HISS run on tetragonal Ca4MgGa3 in No. 123, point defect Ge_Ga (site 1 of 3), 1 in 12 finished: density of states within about 0.4 eV of the Fermi energy = 0.354 states/eV per atom
r²SCAN-L run on tetragonal Ir3NiSi2 in No. 115, point defect Ir_Si^×, 24-atom cell finished: density of states within about 0.4 eV of the Fermi energy = 0.645 states/eV per atom
vdW-DF-cx run on hexagonal Ti2GaN in No. 194, point defect Nb_Ti, 1 in 16 finished: density of states within about 0.4 eV of the Fermi energy = 0.440 states/eV per atom
optB86b-vdW run on triclinic GeSi3C3Sn in No. 1, point defect Vac_C^× (site 1 of 6), 32-atom cell finished: density of states within about 0.4 eV of the Fermi energy = 0.159 states/eV per atom
r²SCAN run on monoclinic SrLa2Ag2Al7 in No. 12, point defect Pb_Ag, 1 in 6 finished: density of states within about 0.4 eV of the Fermi energy = 0.349 states/eV per atom
MS-B86bl run on monoclinic Mg6AuZn in No. 12 finished: density of states within about 0.4 eV of the Fermi energy = 0.331 states/eV per atom
HSE06 run on tetragonal HfCuAl2 in No. 123 finished: density of states within about 0.4 eV of the Fermi energy = 0.279 states/eV per atom
MS1 run on hexagonal Nb4InGaB2 in No. 187 finished: density of states within about 0.4 eV of the Fermi energy = 0.319 states/eV per atom